r2SCAN gives In_Ru at the (111) CTB in Ru in Fm-3m, No. 225 a Bader charge of In (on the site nearest the fault plane) of 0.57 e, a distance from In to its nearest atom (on the site nearest the fault plane) of 2.721 Å, a Bader charge of In (far from the fault) of 0.55 e, a distance from In to its nearest atom (far from the fault) of 2.767 Å and a relaxation volume (far from the fault) of 6.5 Å³.
B3LYP-D4/C-PCM gives the second transition state in the aqueous oxidation of the Si-H bond of Si(OSiH3)3-H (a cluster model of silicon's native oxide) by H2O2 with H3O⁺ (3 further explicit waters, etchant at 1 mol/L, its parts already together, multistep oxidation; at this point: H-O forms, Si-H breaks, O-O breaks and 2 H transfers) a Si-H distance (bond to the leaving group) of 1.566 Å and a magnitude of the imaginary frequency of 480 cm-1.
ωB97X-D3(BJ) predicts that the transition state of the gas-phase reaction Al(CH3CH(CH3)O)(CH3)2 + cyclo[OSiH2OSiH2OSiH2] → Al(OSiH2OSiH2OSiH2OCH(CH3)2)(CH3)2 (singlet path, step 2 of 2; second reactant: a molecular model of a siloxane ring of three Si; surface modeled: silica) has a Al-O distance (bond that the reaction breaks) of 1.84 Å, a Al-O Mayer bond order (bond that the reaction breaks) of 0.60, a Si-O distance (bond that the reaction breaks) of 1.89 Å, a Si-O Mayer bond order (bond that the reaction breaks) of 0.65, a Al-O distance (bond that the reaction forms) of 1.85 Å and a Al-O Mayer bond order (bond that the reaction forms) of 0.63.
r2SCAN on r2SCAN+rVV10 geometries predicts that a C atom (in C6H14NSi; bonded to 3 H and Si; one of 2 alike) of the adsorbed product of the step O-H* + SiMe3(NC4H8) → O-SiMe2(NC4H8)* + CH4 on amorphous SiO2 with 4.1 OH per nm² (coverage 0.69 per nm²) (remark: one small patch, and a learned potential made the glass; the surface is metastable, as it has a lower form; the product may have lower forms) has a Bader charge of C (ground state) of -0.70 e, a Bader charge of C (with the core hole, counting its charge) of -1.40 e and an adsorbate's gain of Bader electrons with the core hole (which overstates the charge transfer) of 0.08.
r2SCAN gives wurtzite GaN with Sc on 16.7% of the cation sites (stress-free, one quasi-random Ga40Sc8N48 cell) (remark: not checked against measurements) a longitudinal sound speed along c at open circuit of 7.59 km/s.
DD-RSH-CAM gives the point defect P_{i} in cristobalite-like GeSe2 in I-42d, No. 122 a distance from the P atom to its nearest neighbour, Se (charge +1) of 2.20 Å, a distance from the P atom to its nearest neighbour, Se (charge 0) of 2.16 Å and a distance from the P atom to its nearest neighbour, Se (charge -1) of 2.21 Å.
PBEsol ΔSCF on r2SCAN+rVV10 geometries gives a C atom (bonded to 3 H and O; one of 4 alike) of intact adsorbed Hf(OMe)4 on (111) face of TiN with a full O adlayer, one-third H-capped, occupying the positions of the missing next N layer (adsorbed at a surface density of 1.08 × 10¹⁴ per cm²) (remark: its lab check passed, but had no case like this; an idealized termination; the hole is probably overscreened in this small cell) a core-level C 1s binding energy (from the Fermi level, calibrated to one measured line) of 287.45 eV.
scalar-relativistic r2SCAN gives a free pair of neutral sulfur and yttrium atoms (ΔE = E_pair − ΣE_atom, lowest electronic state identified) (remark: not checked against measurements) an interaction energy (1.1 Å apart) of 77.23 eV, an interaction energy (1.2 Å apart) of 50.27 eV, an interaction energy (1.3 Å apart) of 32.83 eV, an interaction energy (1.4 Å apart) of 20.93 eV, an interaction energy (1.5 Å apart) of 12.28 eV and an interaction energy (1.6 Å apart) of 6.039 eV.
r2SCAN gives an O atom (neighbours Ga at 1.84 Å (which has 4 O), Ga at 1.95 Å (5 O), Ga at 1.99 Å (6 O)) in amorphous Ga2O3 (defect-free, quenched sample 1) (remark: not checked against measurements; a learned potential made the glass) an initial-state O 1s binding-energy shift (relative to its element's mean in the defect-free film) of -0.27 eV.
PBE0-D3(BJ)//ωB97X-D3(BJ) gives the gas-phase dissociative ionization e⁻ + PH2(OMe) → PH2⁺ + OCH3 + 2 e⁻ (remark: not checked against measurements) a thermochemical threshold energy at 0 K of 13.16 eV.
PBEsol predicts that polar o-HfO2 with 6.25% of the cations replaced by Ce (film orientation (001), biaxial strain -2%, one Hf30Ce2O64 SQS, switching path: uniform, polar ↔ spacer layer swap) (remark: the same calculation in r2SCAN+rVV10 missed its lab check; real films switch at far lower fields) has an intrinsic coercive field from the path's steepest slope (forward) of 16.9 MV/cm and an intrinsic coercive field from the path's steepest slope (backward) of 16.8 MV/cm.
rev-vdW-DF2 gives Al/Co-terminated CoAl(110) with adsorbed CH3C(CH2)OH a zero-point energy change on adsorption of -0.02 eV, a net Bader charge on the adsorbate of -0.76 e, a work function change on adsorption (one adsorbate per 0.91 nm²) of -0.82 eV and a highest harmonic wavenumber of the adsorbate of 3398 cm-1.
LDA gives polar o-ZrO2 with 6.25% of the cations replaced by Sn (cell and ions relaxed to zero stress, single Zr30Sn2O64 SQS cell, single-domain state, 1 along the long axis, 3 along P measured from the fluorite phase) (remark: not checked against measurements) an elastic constant C11 of 380 GPa, an elastic constant C22 of 388 GPa, an elastic constant C33 of 369 GPa, an elastic constant C23 of 129 GPa, an elastic constant C13 of 116 GPa and an elastic constant C12 of 156 GPa.
RPBE gives the point defect W_{Mo} in bcc Mo (remark: the same calculation in PBEsol missed its lab check) an isotropic principal value of the elastic dipole (positive if it expands the crystal) of 0.5 eV.
r2SCAN+rVV10 with HSE06 band edges gives the point defect Si_{Te} in alpha-GeTe (remark: a further charge may be stable; this method missed its lab check) a highest stable charge of 0.00 e and a lowest stable charge of -2 e.
r2SCAN+rVV10 predicts that the reaction C2H5O* → C2H5* + O* at a full inhibitor layer of ethanol (bound by EtOH → C2H5O* + ½ H2; 4.7 per nm²) on pristine Cu(111) (surface cell area 1.48 nm²) (remark: this method missed its lab check on layers' densities and losses; the products may lie far above their lowest places) has a reaction energy (to the adsorbed products) of 0.94 eV.
ωB97X-D3(BJ) gives the transition state of the gas-phase abstraction Cu(iPr-amd) + H → Cu(CH3CH(CH3)NC(CH2)NCH(CH3)CH3) + H2 (doublet path; iPr-amd: N,N'-diisopropylacetamidinate) a C-H distance (breaking bond) of 1.34 Å, a C-H Mayer bond order (breaking bond) of 0.49, a H-H distance (forming bond) of 0.95 Å and a H-H Mayer bond order (forming bond) of 0.51.
PBEsol on r2SCAN+rVV10 geometries predicts that the 6-cation-layer unsupported (001) slab of anatase TiO2 (space group I41/amd) (2×2 slab, coverage of 8 H2O per 57 Å² on each face) (remark: the same calculation in r2SCAN+rVV10 missed its lab check) has a surface energy (mean of both faces, relative to the crystal and free H2O at 0 K) of -0.94 J/m² and an energy change from the bare film (per H2O taken up, negative if favorable) of -0.907 eV.
harmonic transition-state theory on RPBE//rev-vdW-DF2 predicts that the Ti(C2H5)F3* + H* -> TiF3* + C2H6* step on the Al-terminated Al3Ti(110) slab has a log10 of the forward rate constant in s⁻¹ (200 °C, per site at unit coverages) of 8.0, a log10 of the forward rate constant in s⁻¹ (300 °C, per site at unit coverages) of 9.0, a log10 of the forward rate constant in s⁻¹ (400 °C, per site at unit coverages) of 9.7 and a log10 of the backward rate constant in s⁻¹ (300 °C, per site at unit coverages) of 3.5.
optB88-vdW//rev-vdW-DF2 predicts that the (211) surface of PtAl2 in Fm-3m (remark: not checked against measurements; the surface reconstructs far from this termination) has a work function of 4.48 eV.
rev-vdW-DF2 gives the elementary step MoO(NH)Cl4* → MoO(HCl)NCl3* on β-Mo2N(001) with Mo/N termination (remark: this method missed its lab check; the barrier may be too low, as DFT didn't follow the whole path) an activation barrier from the adsorbed reactant of 1.45 eV.
RPBE predicts that migration of the nitrogen interstitial in Ni in Fm-3m, No. 225 (ferromagnetic, highest transition state on the 3D diffusion path, N with 4 Ni neighbors) has a Bader charge of N of -0.92 e, a Bader volume of N of 7.8 Å³, a magnetic moment of N of 0.01 μB and a change in total magnetic moment from the perfect crystal of -2.9 μB.
PBEsol predicts that ScPdGa in Pnma (r2SCAN structure, axes b < a < c) has a mean Fermi velocity of 5.27 ×10⁵ m/s.
PBEsol ΔSCF on r2SCAN+rVV10 geometries gives a C atom (bonded to 2 O and C) of gaseous propionic acid (EtCOOH) (one molecule in free space) a core-level C 1s binding energy (from the vacuum level, calibrated to one measured line) of 294.87 eV and a core-level C 1s binding-energy shift (relative to C bonded to 4 H in gaseous CH4) of 4.03 eV.